Calculated properties

When Fe3PtB2 (space group Fmm2) (on the lattice of Fe3NiB2) is calculated with HISS, the calculated energy gap is 0.00 eV.
We ran hybrid DFT (HSE06) on monoclinic Ag2HgGeS3Te (space group No. 8) ((001) in-plane biaxial strain of -1.5%) and found that its V/N is 25.0 A^3/atom.
We ran WC on NbAg2 (space group P6/mmm) and found that its mean density of states in a window of roughly ±0.4 eV centred on E_F is 0.413 states/eV per atom.
We ran DFT (r2SCAN) on tetragonal HfAs (space group No. 129) (remark: doubtful) and found that its mean density of states in a window of roughly ±0.2 eV centred on E_F is 0.433 states/eV per atom, its ⟨v_F⟩ is 8.347 10⁵ m/s, its intraband plasma frequency ω_p (isotropic average) is 6.650 eV, its ab-plane unscreened plasma frequency is 6.647 eV, its ħω_p,c is 6.657 eV and its ρ_0λ averaged over transport directions is 9.874 10⁻¹⁶ Ω m².
When monoclinic SbAlB2P4 (space group No. 6) is calculated with DFT (r2SCAN) (remark: without LO-TO splitting), the highest-frequency Γ mode without LO–TO splitting is 683 cm⁻¹.
We ran PET-OMAD-S (machine-learned potential) on hexagonal Ti6Si2As (space group No. 189) and found that its compression modulus is 141 GPa.
When trigonal Al6P2AsSb3 (space group No. 156) is calculated with hybrid DFT (HSE06), the calculated smallest valence-to-conduction band gap at the same k-point is 1.095 eV and the direction-averaged hole mass m_h (harmonic mean) is 0.292 m_0.
When tetragonal GaB2N2P (space group No. 119) (under biaxial strain of +2.4% in the (001) plane, other dimensions fixed) is calculated with DFT-PBEsol (remark: without LO-TO splitting), the highest-frequency Γ mode without LO–TO splitting is 884 cm⁻¹.